{"compound": "Si adatom on Mo(110) precovered with 14.3 Si atoms per nm²", "system": "1.12 nm² of surface per periodic cell", "method": "rev-vdW-DF2", "remark": "the surface itself rearranges; the layer rearranges into a higher form than its reference, and a lower one may exist", "nearest-neighbor distance from adsorbate Si to surface Si [Å]": 2.44, "nearest-neighbour Si_ads–Mo_surf distance [Å]": 2.64}
{"compound": "gas-phase reaction SbH2(NiPr2) → SbH2(NHiPr) + propene", "method": "transition-state theory on ωB97M-V//PBE0-D3(BJ)", "remark": "not checked against measurements", "log10[k∞(200 °C)/s⁻¹]": -16.2, "log10[k∞(300 °C)/s⁻¹]": -11.0, "log10[k∞(400 °C)/s⁻¹]": -7.4}
{"compound": "unsupported slab model of β-Ga₂O₃(010) built from 7 cation layers of the C2/m crystal", "system": "Miller indices referred to a 12.2 × 3.0 × 5.8 Å cell, clean surface", "method": "r²SCAN+rVV10", "remark": "not checked against measurements; it may have no barrier to the lower form; only metastable", "interlayer separation Δz between cation planes 1 and 2 (plane 1 on the higher-vacuum-level side) [Å]": 1.542, "interlayer separation Δz between cation planes 2 and 3 (plane 1 on the higher-vacuum-level side) [Å]": 1.481, "interlayer separation Δz between cation planes 3 and 4 (plane 1 on the higher-vacuum-level side) [Å]": 1.582, "interlayer separation Δz between cation planes 4 and 5 (plane 1 on the higher-vacuum-level side) [Å]": 1.444, "interlayer separation Δz between cation planes 5 and 6 (plane 1 on the higher-vacuum-level side) [Å]": 1.684, "interlayer separation Δz between cation planes 6 and 7 (plane 1 on the higher-vacuum-level side) [Å]": 1.135}
{"compound": "cubic AlRu", "space_group": "Pm3̄m", "system": "point defect Ag_Al", "method": "r2SCAN", "defect relaxation volume (216-site supercell) [Å³]": 4.5, "nearest defect atom–Ru distance [Å]": 2.62, "Bader charge on the Ag point-defect atom [e]": -0.17}